Simulation summary

ZrTaN2 in P63/mmc by r²SCAN, from the optical spectrum → Drude plasma frequency 4.98 eV
NaSrCd<sub>2</sub> in Fm-3m, no. 225 by a learned potential, on a structure that the potential relaxed and DFT didn't → mean atomic volume of the structure optimised with a machine-learned potential and not with DFT 29.39 Å³/atom, energy of formation ΔE<sub>f</sub> from a machine-learned interatomic potential at the geometry optimized with that potential rather than DFT -0.128 eV per atom, ML-potential decomposition energy (negative if stable, structure relaxed by the potential and not by DFT) 121 meV atom⁻¹